{"formula": "tetragonal Cd₂ZnSSe₂", "sg": "I4̄m2", "xc": "DFT (PBE)", "hole effective mass m_h* harmonically averaged over directions [m_0]": 0.206}